DFT results

formula & space group & theory & computed electronic band gap [eV] \\
\hline
MgGeSe2 & R-3m & Hartree-Fock & 5.93 \\